r2SCAN+rVV10 gives Y3TlSe5 (No. 11) a density ρ of 5.24 g/cm^3, a formation energy with respect to competing phases of 38 meV/atom and a cohesive energy of 5.11 eV per atom. r2SCAN gives TiHf2ScN5 (No. 8) a density ρ of 7.86 g/cm^3, a formation energy with respect to competing phases of 32 meV/atom and a cohesive energy of 6.93 eV per atom.